1. Hf$_{0.5}$Zr$_{0.5}$O$_2$ in the polar orthorhombic Pca2_1 structure with Mg replacing 3.12% of the cations and O vacancies on 1.56% (compensating) and 1.56% (uncompensated) of the O sites, fully relaxed, single Zr$_{16}$Hf$_{15}$MgO$_{62}$ SQS: r²SCAN+rVV10 average Born effective charge of Mg 2.28 e, average Born effective charge of Hf 5.25 e, average Born effective charge of Zr 5.17 e, average Born effective charge of O -2.64 e